Calculated properties

We ran HSE06 on ferroelectric LiNbO3 (temperature: 300) and found that its κL along the highest-κL direction (BTE, HSE06, 300 K) is 4.93 W/m-K, its mean phonon thermal conductivity κph at room temperature for isotopically pure material (Boltzmann transport, HSE06) is 4.02 W/m-K, its Γ_4ph/Γ_total of heat-carrying modes (300 K, BTE, HSE06) is 8.5 %, its mean free path above which phonons carry half of the heat at room temperature (Boltzmann transport, HSE06) is 10.5 nm, its κ_lat (a axis, 300 K, HSE06 BTE) is 3.55 W/m-K and its lattice contribution to the thermal conductivity along b at room temperature (Boltzmann transport, HSE06 hybrid functional) is 3.55 W/m-K. Measurements on it find a thermal conductivity of 4.5 W/(m K) (single crystal, in the basal plane, 300 K).
When ZnAlON (Pmc21) (temperature: 300) is calculated with HSE06, the κL along the highest-κL direction (BTE, HSE06, 300 K) is 30.04 W/m-K, the mean phonon thermal conductivity κph at room temperature for isotopically pure material (Boltzmann transport, HSE06) is 27.61 W/m-K, the Γ_4ph/Γ_total of heat-carrying modes (300 K, BTE, HSE06) is 7.5 %, the mean free path above which phonons carry half of the heat at room temperature (Boltzmann transport, HSE06) is 179.5 nm, the κ_lat (a axis, 300 K, HSE06 BTE) is 30.04 W/m-K and the lattice contribution to the thermal conductivity along b at room temperature (Boltzmann transport, HSE06 hybrid functional) is 23.12 W/m-K.